crystal; case; theory; remark; formation energy per atom with respect to bulk metal [eV]; average binding energy per atom of the supported cluster, free-atom reference (positive = bound) [eV]
adsorbed Mg4 cluster on an α-cristobalite SiO2(101) slab with areal densities of 2.4 nm⁻² for OSi(CH3)3 and 2.4 nm⁻² for OH; lowest-energy isomer identified, without surface reaction; r2SCAN+rVV10; this method missed its lab check; 1.30; 0.51
Rh_6 on OH-covered monoclinic HfO2(-111) (terminal OH: 2.3 nm⁻², bridging OH: 2.3 nm⁻²); lowest-energy isomer identified, without surface reaction; PBEsol; "the same calculation in r2SCAN+rVV10 missed its lab check; a cluster reacted with the surface in this method"; 2.18; 4.50